Relaxed structures from a DFT study of interstitial Mn at the Lomer edge dislocation in Si (Fd-3m)

They can include metastable forms and reference structures, such as a clean host or a free molecule. Learned potentials proposed many of the starting structures, and made any amorphous part.

The defect in the dipole's cell (MnSi560, charge +1, net moment 4 μB), relaxed in r2SCAN:
561
Lattice="19.118 -19.3038 -1.9265 19.1181 19.3038 1.9234 0 0 15.3992" pbc="T T T"
Si 19.196 -17.249 -0.002
Si 21.212 -15.866 -0.002
Si 17.387 -15.842 -0.002
Si 15.892 -11.68 -0.001
Si 19.626 -11.741 -0.002
Si 23.466 -11.734 -0.002
Si 12.125 -11.556 -0.001
Si 25.445 -10.369 -0.002
Si 10.193 -10.291 -0.001
Si 14.049 -10.293 -0.001
Si 17.782 -10.32 -0.001
Si 21.549 -10.347 -0.002
Si 8.272 -6.472 0
Si 12.114 -6.471 -0.001
Si 15.826 -6.311 -0.001
Si 19.533 -6.198 -0.002
Si 23.4 -6.172 -0.002
Si 27.357 -6.041 -0.002
Si 31.275 -6.033 -0.002
Si 10.193 -5.238 -0.001
Si 6.49 -5.022 -0.001
Si 13.899 -5.024 -0.001
Si 17.581 -4.819 -0.002
Si 21.398 -4.812 -0.002
Si 25.296 -4.751 -0.002
Si 33.336 -4.737 -0.002
Si 29.314 -4.571 -0.002
Si 8.995 -1.245 -0.001
Si 11.376 -1.249 -0.001
Si 5.407 -0.765 0
Si 14.915 -0.81 -0.001
Si 1.538 -0.709 0
Si 18.874 -0.7 -0.001
Si 22.821 -0.733 -0.002
Si 35.903 -0.666 -0.003
Si 26.683 -0.549 -0.002
Si 31.963 -0.543 -0.003
Si 18.847 -18.592 1.924
Si 17.577 -14.486 1.923
Si 21.392 -14.496 1.923
Si 19.529 -13.108 1.923
Si 23.393 -13.136 1.923
Si 15.825 -12.992 1.924
Si 10.193 -9.011 1.924
Si 14.049 -9.009 1.923
Si 17.782 -8.985 1.923
Si 21.551 -8.957 1.923
Si 25.449 -8.936 1.923
Si 29.312 -8.926 1.924
Si 8.261 -7.747 1.924
Si 12.126 -7.746 1.924
Si 15.893 -7.623 1.924
Si 19.627 -7.564 1.923
Si 23.469 -7.572 1.923
Si 27.376 -7.486 1.924
Si 10.193 -3.993 1.924
Si 6.582 -3.722 1.925
Si 13.801 -3.724 1.925
Si 17.398 -3.458 1.918
Si 21.225 -3.443 1.923
Si 25.185 -3.362 1.928
Si 33.464 -3.34 1.923
Si 29.319 -3.111 1.924
Si 8.504 -2.478 1.925
Si 11.881 -2.477 1.926
Si 4.985 -2.098 1.925
Si 15.405 -2.105 1.936
Si 23.085 -2.053 1.943
Si 19.21 -2.047 1.929
Si 35.569 -2.018 1.922
Si 27.067 -1.898 1.925
Si 31.569 -1.893 1.923
Si 7.93 1.895 1.925
Si 12.431 1.899 1.929
Si 3.934 2.021 1.925
Si 16.414 2.034 1.937
Si 20.37 1.986 1.93
Si 24.109 2.096 1.927
Si 34.519 2.1 1.922
Si 27.625 2.476 1.922
Si 31.002 2.481 1.924
Si 10.179 3.115 1.925
Si 6.038 3.344 1.924
Si 14.314 3.36 1.922
Si 18.23 3.519 1.944
Si 22.121 3.462 1.923
Si 25.704 3.723 1.924
Si 32.923 3.725 1.923
Si 29.311 3.994 1.923
Si 8.253 7.484 1.925
Si 12.123 7.489 1.927
Si 16.023 7.59 1.932
Si 19.876 7.573 1.923
Si 23.61 7.623 1.923
Si 27.379 7.748 1.923
Si 10.188 8.93 1.925
Si 14.044 8.948 1.929
Si 17.95 8.964 1.924
Si 21.724 8.99 1.923
Si 25.455 9.01 1.922
Si 23.68 12.996 1.923
Si 16.11 13.14 1.925
Si 19.975 13.111 1.924
Si 18.111 14.5 1.924
Si 21.927 14.489 1.924
Si 19.197 -17.249 3.848
Si 21.213 -15.866 3.848
Si 17.388 -15.842 3.848
Si 15.892 -11.68 3.849
Si 19.626 -11.741 3.848
Si 23.467 -11.734 3.848
Si 12.125 -11.555 3.849
Si 25.447 -10.37 3.848
Si 10.194 -10.29 3.849
Si 14.049 -10.293 3.848
Si 17.782 -10.32 3.848
Si 21.549 -10.348 3.848
Si 8.272 -6.473 3.849
Si 12.114 -6.472 3.849
Si 15.828 -6.307 3.846
Si 19.532 -6.197 3.848
Si 23.4 -6.171 3.848
Si 31.275 -6.032 3.849
Si 10.193 -5.238 3.849
Si 6.49 -5.022 3.85
Si 17.583 -4.814 3.847
Si 21.397 -4.811 3.85
Si 33.337 -4.737 3.848
Si 29.314 -4.571 3.849
Si 9 -1.243 3.849
Si 5.407 -0.765 3.85
Si 14.973 -0.758 3.849
Si 1.538 -0.709 3.85
Si 35.903 -0.665 3.847
Si 26.671 -0.547 3.848
Si 31.962 -0.543 3.848
Si 7.541 0.545 3.85
Si 3.601 0.669 3.85
Si 34.096 0.768 3.847
Si 28.124 1.245 3.848
Si 30.505 1.246 3.848
Si 6.166 4.741 3.849
Si 25.61 5.024 3.849
Si 33.016 5.025 3.848
Si 29.312 5.239 3.848
Si 8.227 6.037 3.85
Si 12.147 6.04 3.85
Si 19.99 6.209 3.848
Si 23.682 6.31 3.847
Si 27.393 6.474 3.848
Si 31.233 6.474 3.847
Si 21.722 10.324 3.849
Si 25.455 10.294 3.848
Si 16.035 11.738 3.85
Si 19.878 11.745 3.849
Si 23.613 11.683 3.848
Si 22.116 15.845 3.849
Si 18.291 15.87 3.849
Si 20.308 17.252 3.848
Si 27.358 -6.041 3.85
Si 13.898 -5.024 3.851
Si 25.298 -4.752 3.854
Si 11.381 -1.244 3.851
Si 18.843 -0.718 3.856
Si 22.742 -0.686 3.856
Si 12.836 0.547 3.85
Si 16.789 0.668 3.852
Si 20.672 0.668 3.863
Si 24.537 0.762 3.851
Si 10.188 4.574 3.851
Si 14.21 4.746 3.855
Si 18.117 4.839 3.892
Si 21.929 4.815 3.852
Si 16.098 6.178 3.85
Si 14.052 10.379 3.853
Si 17.954 10.352 3.85
Si 12.127 11.826 3.851
Si 18.848 -18.592 5.773
Si 17.577 -14.486 5.773
Si 21.393 -14.496 5.773
Si 19.529 -13.108 5.773
Si 23.393 -13.136 5.772
Si 15.825 -12.992 5.774
Si 10.194 -9.01 5.774
Si 14.05 -9.008 5.772
Si 17.782 -8.984 5.773
Si 21.551 -8.958 5.772
Si 25.45 -8.936 5.772
Si 29.314 -8.928 5.773
Si 8.261 -7.747 5.774
Si 12.126 -7.745 5.774
Si 15.894 -7.621 5.772
Si 19.627 -7.564 5.773
Si 23.469 -7.573 5.773
Si 27.378 -7.487 5.774
Si 10.192 -3.992 5.774
Si 6.582 -3.721 5.774
Si 13.805 -3.719 5.773
Si 17.388 -3.463 5.774
Si 21.22 -3.441 5.774
Si 25.173 -3.351 5.775
Si 33.463 -3.34 5.772
Si 29.315 -3.109 5.773
Si 8.504 -2.477 5.774
Si 11.881 -2.477 5.775
Si 4.985 -2.098 5.775
Si 15.404 -2.096 5.773
Si 19.2 -2.062 5.779
Si 23.068 -2.035 5.779
Si 35.568 -2.018 5.772
Si 27.062 -1.897 5.773
Si 31.568 -1.892 5.772
Si 7.935 1.895 5.774
Si 12.443 1.897 5.775
Si 3.935 2.021 5.774
Si 16.446 2.024 5.775
Si 20.319 2.045 5.771
Si 24.11 2.096 5.774
Si 34.52 2.101 5.772
Si 27.626 2.478 5.773
Si 31.002 2.48 5.773
Si 10.188 3.111 5.774
Si 6.04 3.343 5.774
Si 14.338 3.343 5.775
Si 18.297 3.423 5.783
Si 22.123 3.457 5.774
Si 25.704 3.722 5.773
Si 32.924 3.724 5.772
Si 29.313 3.994 5.773
Si 8.255 7.484 5.774
Si 12.128 7.486 5.775
Si 16.034 7.577 5.778
Si 19.879 7.569 5.778
Si 23.612 7.622 5.773
Si 27.381 7.749 5.773
Si 10.191 8.928 5.775
Si 14.052 8.939 5.775
Si 17.954 8.961 5.774
Si 21.726 8.988 5.774
Si 25.456 9.01 5.773
Si 23.68 12.995 5.773
Si 16.111 13.14 5.774
Si 19.975 13.111 5.774
Si 18.112 14.5 5.774
Si 21.927 14.489 5.773
Si 19.197 -17.249 7.698
Si 21.213 -15.866 7.697
Si 17.388 -15.842 7.698
Si 15.892 -11.68 7.698
Si 19.626 -11.741 7.698
Si 23.467 -11.734 7.697
Si 12.127 -11.554 7.699
Si 25.447 -10.37 7.697
Si 10.194 -10.29 7.699
Si 14.051 -10.29 7.698
Si 17.782 -10.319 7.698
Si 21.549 -10.348 7.697
Si 8.271 -6.472 7.699
Si 12.115 -6.469 7.699
Si 15.824 -6.311 7.698
Si 19.531 -6.198 7.698
Si 23.399 -6.171 7.697
Si 27.355 -6.039 7.697
Si 31.274 -6.031 7.696
Si 10.192 -5.238 7.699
Si 6.49 -5.022 7.699
Si 13.899 -5.02 7.699
Si 17.578 -4.821 7.698
Si 21.397 -4.813 7.698
Si 25.294 -4.748 7.697
Si 33.336 -4.737 7.697
Si 29.313 -4.571 7.696
Si 9.001 -1.243 7.698
Si 11.382 -1.244 7.699
Si 5.408 -0.765 7.699
Si 14.974 -0.764 7.698
Si 1.538 -0.709 7.699
Si 18.852 -0.712 7.698
Si 22.732 -0.676 7.698
Si 35.903 -0.665 7.697
Si 26.67 -0.546 7.698
Si 31.962 -0.543 7.697
Si 7.542 0.545 7.699
Si 12.839 0.545 7.699
Si 3.601 0.669 7.699
Si 16.786 0.664 7.698
Si 20.668 0.699 7.698
Si 24.536 0.762 7.698
Si 34.096 0.768 7.697
Si 28.124 1.245 7.697
Si 30.505 1.246 7.698
Si 10.19 4.573 7.699
Si 6.167 4.741 7.699
Si 14.214 4.743 7.699
Si 18.111 4.811 7.698
Si 21.93 4.814 7.699
Si 25.61 5.024 7.698
Si 33.016 5.025 7.697
Si 29.313 5.24 7.698
Si 8.228 6.036 7.699
Si 12.151 6.036 7.699
Si 16.106 6.168 7.699
Si 19.979 6.195 7.698
Si 23.681 6.309 7.698
Si 27.392 6.474 7.698
Si 31.234 6.475 7.697
Si 21.724 10.323 7.698
Si 25.455 10.294 7.698
Si 14.057 10.374 7.699
Si 17.954 10.352 7.699
Si 16.036 11.738 7.699
Si 19.879 11.744 7.698
Si 23.614 11.683 7.698
Si 12.129 11.823 7.699
Si 22.116 15.845 7.698
Si 18.291 15.87 7.699
Si 20.307 17.252 7.698
Si 18.847 -18.592 9.623
Si 17.577 -14.486 9.623
Si 21.392 -14.496 9.622
Si 19.529 -13.108 9.622
Si 23.392 -13.136 9.622
Si 15.825 -12.992 9.623
Si 10.194 -9.01 9.624
Si 14.05 -9.008 9.625
Si 17.782 -8.984 9.623
Si 21.551 -8.958 9.622
Si 25.449 -8.936 9.622
Si 29.312 -8.927 9.62
Si 8.261 -7.747 9.624
Si 12.126 -7.745 9.623
Si 15.894 -7.621 9.625
Si 19.627 -7.564 9.622
Si 23.469 -7.573 9.622
Si 27.377 -7.487 9.62
Si 10.193 -3.992 9.624
Si 6.582 -3.721 9.624
Si 13.805 -3.718 9.624
Si 17.388 -3.463 9.621
Si 21.22 -3.441 9.621
Si 25.173 -3.351 9.62
Si 33.463 -3.34 9.622
Si 29.316 -3.11 9.621
Si 8.504 -2.477 9.623
Si 11.881 -2.477 9.623
Si 4.985 -2.098 9.624
Si 15.404 -2.096 9.623
Si 19.2 -2.062 9.618
Si 23.068 -2.035 9.617
Si 35.568 -2.018 9.621
Si 27.062 -1.897 9.621
Si 31.568 -1.893 9.622
Si 7.935 1.895 9.623
Si 12.443 1.896 9.622
Si 3.935 2.021 9.624
Si 16.446 2.024 9.621
Si 20.319 2.046 9.625
Si 24.11 2.096 9.622
Si 34.52 2.101 9.621
Si 27.625 2.478 9.622
Si 31.002 2.48 9.622
Si 10.188 3.111 9.623
Si 6.04 3.343 9.623
Si 14.338 3.343 9.622
Si 18.297 3.424 9.614
Si 22.123 3.457 9.623
Si 25.704 3.722 9.622
Si 32.924 3.724 9.622
Si 29.313 3.994 9.622
Si 8.255 7.484 9.623
Si 12.128 7.485 9.622
Si 16.035 7.576 9.619
Si 19.879 7.569 9.619
Si 23.612 7.622 9.623
Si 27.381 7.749 9.622
Si 10.192 8.926 9.623
Si 14.052 8.939 9.623
Si 17.954 8.961 9.623
Si 21.726 8.987 9.622
Si 25.456 9.01 9.623
Si 23.68 12.996 9.623
Si 16.11 13.14 9.623
Si 19.975 13.111 9.623
Si 18.111 14.5 9.623
Si 21.927 14.489 9.623
Si 19.196 -17.249 11.548
Si 21.212 -15.866 11.547
Si 17.387 -15.842 11.547
Si 15.892 -11.68 11.548
Si 19.626 -11.741 11.547
Si 23.466 -11.734 11.547
Si 12.125 -11.556 11.549
Si 25.445 -10.37 11.546
Si 10.193 -10.29 11.549
Si 14.049 -10.293 11.548
Si 17.781 -10.32 11.548
Si 21.549 -10.348 11.547
Si 8.272 -6.472 11.549
Si 12.114 -6.471 11.548
Si 19.532 -6.197 11.547
Si 23.4 -6.171 11.546
Si 27.358 -6.042 11.544
Si 31.275 -6.033 11.546
Si 10.193 -5.238 11.548
Si 6.49 -5.022 11.548
Si 13.898 -5.023 11.546
Si 17.583 -4.814 11.549
Si 21.397 -4.811 11.545
Si 25.298 -4.752 11.541
Si 33.336 -4.737 11.547
Si 29.314 -4.572 11.546
Si 9 -1.243 11.548
Si 11.381 -1.244 11.548
Si 5.407 -0.765 11.549
Si 14.973 -0.758 11.547
Si 1.538 -0.709 11.549
Si 18.843 -0.718 11.541
Si 22.742 -0.685 11.54
Si 35.903 -0.666 11.546
Si 26.671 -0.547 11.546
Si 31.962 -0.543 11.547
Si 7.541 0.545 11.548
Si 12.836 0.547 11.547
Si 3.601 0.669 11.549
Si 16.789 0.668 11.544
Si 20.671 0.668 11.533
Si 24.537 0.762 11.545
Si 34.096 0.768 11.546
Si 28.124 1.245 11.546
Si 30.505 1.246 11.547
Si 10.188 4.574 11.547
Si 6.166 4.741 11.548
Si 14.21 4.746 11.543
Si 18.117 4.838 11.505
Si 21.93 4.815 11.546
Si 25.611 5.024 11.547
Si 33.016 5.025 11.546
Si 29.313 5.24 11.547
Si 8.226 6.037 11.548
Si 12.147 6.04 11.548
Si 16.098 6.177 11.548
Si 19.99 6.208 11.549
Si 23.682 6.31 11.549
Si 27.393 6.474 11.547
Si 31.233 6.475 11.546
Si 21.722 10.324 11.547
Si 25.455 10.294 11.548
Si 14.052 10.379 11.544
Si 17.954 10.352 11.547
Si 16.035 11.738 11.548
Si 19.878 11.745 11.548
Si 23.613 11.683 11.547
Si 12.127 11.826 11.546
Si 22.116 15.845 11.548
Si 18.291 15.87 11.548
Si 20.307 17.252 11.548
Si 15.828 -6.307 11.551
Si 18.847 -18.592 13.473
Si 17.576 -14.486 13.472
Si 21.391 -14.497 13.472
Si 19.527 -13.108 13.472
Si 23.39 -13.135 13.472
Si 15.824 -12.992 13.473
Si 10.193 -9.011 13.474
Si 14.049 -9.009 13.473
Si 17.782 -8.985 13.473
Si 21.551 -8.958 13.472
Si 25.449 -8.936 13.472
Si 29.312 -8.926 13.472
Si 8.261 -7.746 13.474
Si 12.126 -7.746 13.473
Si 15.894 -7.623 13.473
Si 19.627 -7.564 13.472
Si 23.469 -7.572 13.471
Si 27.376 -7.486 13.471
Si 10.193 -3.993 13.473
Si 6.581 -3.722 13.473
Si 13.801 -3.724 13.472
Si 17.398 -3.458 13.478
Si 21.224 -3.443 13.473
Si 25.185 -3.362 13.466
Si 33.464 -3.34 13.472
Si 29.319 -3.112 13.471
Si 8.504 -2.478 13.472
Si 11.881 -2.477 13.472
Si 4.985 -2.098 13.474
Si 15.405 -2.104 13.46
Si 23.085 -2.053 13.452
Si 19.209 -2.047 13.468
Si 35.569 -2.018 13.471
Si 27.067 -1.898 13.47
Si 31.57 -1.893 13.472
Si 7.93 1.895 13.473
Si 12.431 1.899 13.469
Si 3.934 2.021 13.474
Si 16.414 2.034 13.46
Si 20.37 1.987 13.466
Si 24.11 2.096 13.469
Si 34.519 2.1 13.471
Si 27.625 2.476 13.471
Si 31.002 2.481 13.471
Si 10.178 3.115 13.473
Si 6.038 3.344 13.473
Si 14.314 3.36 13.476
Si 18.231 3.518 13.454
Si 22.122 3.462 13.475
Si 25.704 3.723 13.472
Si 32.924 3.725 13.471
Si 29.312 3.994 13.472
Si 8.253 7.484 13.473
Si 12.123 7.489 13.471
Si 16.022 7.59 13.465
Si 19.876 7.573 13.473
Si 23.61 7.623 13.473
Si 27.379 7.748 13.472
Si 10.188 8.93 13.472
Si 14.044 8.949 13.468
Si 17.95 8.964 13.474
Si 21.724 8.99 13.473
Si 25.455 9.01 13.473
Si 23.68 12.995 13.472
Si 16.11 13.14 13.473
Si 19.975 13.111 13.473
Si 18.111 14.5 13.473
Si 21.927 14.489 13.473
Si 7.54 0.546 15.399
Si 12.815 0.555 15.398
Si 16.707 0.632 15.398
Si 20.8 0.621 15.397
Si 3.601 0.669 15.399
Si 24.56 0.774 15.398
Si 34.096 0.768 15.396
Si 28.13 1.246 15.397
Si 30.51 1.248 15.397
Mn 18.686 2.1 15.4
Si 10.18 4.574 15.398
Si 6.163 4.741 15.398
Si 14.187 4.755 15.399
Si 21.915 4.815 15.398
Si 18.051 4.895 15.398
Si 25.604 5.023 15.397
Si 33.014 5.025 15.397
Si 29.309 5.239 15.397
Si 8.222 6.038 15.398
Si 12.133 6.046 15.398
Si 16.05 6.207 15.398
Si 19.972 6.206 15.398
Si 23.673 6.309 15.397
Si 27.388 6.473 15.397
Si 31.23 6.473 15.397
Si 21.723 10.325 15.398
Si 25.455 10.295 15.397
Si 14.054 10.377 15.398
Si 17.952 10.354 15.398
Si 16.034 11.739 15.398
Si 19.878 11.745 15.398
Si 23.613 11.684 15.397
Si 12.127 11.825 15.398
Si 22.116 15.845 15.398
Si 18.291 15.87 15.398
Si 20.307 17.252 15.398
